DFT results

crystal & symmetry & theory & theoretical band gap [eV] & observed \\
\hline
Ga3Ru2CoGe2 & P-1, #2 & r2SCAN meta-GGA & 0.07 & - \\
Ba2LaNbO6 & P21/c & HSE06 hybrid DFT & 4.59 & - \\
ZnCdLi2Sb2 & P-4m2, #115 & r2SCAN+rVV10 & 0.60 & - \\
α-titanium nitride iodide & Pmmn, #59 & HSE06 hybrid DFT & 0.54 & - \\
CaRbI3 & Cmcm, #63 & r2SCAN meta-GGA & 4.07 & - \\
ZrAsS & P4/nmm & DFT (PBE) & 0.00 & - \\
Pb2SiO4 (lead orthosilicate) & Cm, #8 & DD-r2SCANH with spin-orbit coupling & 5.14 & - \\
HgScH & P4/nmm, #129 & DFT (PBEsol) & 0.00 & - \\
H3AsO3 (arsenous acid) & R3c, #161 & HSE06 hybrid DFT & 5.74 & - \\
Na5S2Br & P3m1, #156 & HSE06 hybrid DFT & 3.07 & - \\
MgLaKCl6 & P3, #143 & r2SCAN+rVV10 & 4.05 & - \\
CsHI2Cl2 & C2/m & DD-r2SCANH with spin-orbit coupling & 3.48 & - \\
TlVO3 (thallium metavanadate) & R-3, #148 & HSE06+D3 & 2.12 & - \\
Li2PbO3 & C2/c & HSE06 hybrid DFT & 2.29 & - \\
Zn3Ba2Se & R-3m, #166 & DFT (PBE) & 0.00 & - \\
Cd2MgAs2 & P-3m1, #164 & r2SCAN+rVV10 & 0.39 & - \\
kyawthuite (bismuth antimonate) & C2/c, #15 & HSE06 hybrid DFT & 4.30 & - \\
Zn3YN3 & P6_3/m, #176 & HSE06 hybrid DFT & 1.50 & - \\
CsCaCO3F & P-6m2, #187 & HSE06 hybrid DFT & 6.17 & - \\
Sn4Mo3Y2 & P2_1/c, #14 & r2SCAN meta-GGA & 0.00 & - \\
SrBiTe2Br & P3m1 & HSE06+D3 & 1.81 & - \\
wurtzite beryllium sulfide & P6_3mc, #186 & an optimally tuned hybrid & 5.41 & BeS (F-43m): band gap = 5.5 eV \\
LaPb3O4Cl & I4mm, #107 & DD-r2SCANH with spin-orbit coupling & 3.54 & - \\
ZrScH3 & P4/nmm, #129 & r2SCAN meta-GGA & 0.00 & - \\
La2BiO4Br & P4mm & HSE06 hybrid DFT & 2.86 & - \\
SrGa2Sb2O7 & R32 & HSE06 hybrid DFT & 4.33 & - \\
Ga3Pd5 & Cmmm, #65 & r2SCAN meta-GGA & 0.00 & - \\
CsLaGeS4 & P21 & DFT (PBEsol) & 2.34 & CsLaGeS4 (orthorhombic): band gap = 3.6 eV (single crystal) \\
CsFeP2O7 & P21/c & r2SCAN+U & 2.79 & - \\
TlZnC3N3 & R-3c, #167 & r2SCAN meta-GGA & 4.03 & - \\
Lu2NO2Cl5 & P1, #1 & HSE06 hybrid DFT & 4.60 & - \\
SrKP & Pnma, #62 & HSE06 hybrid DFT & 2.28 & - \\